C at the (11-22)[1-100] symmetric tilt grain boundary in hcp Ru, one solute atom per 0.95 nm² by r2SCAN (remark: this method missed its lab check) -> lowest segregation energy, referenced to an interstitial site in bulk Ru (negative values favour segregation) -0.87 eV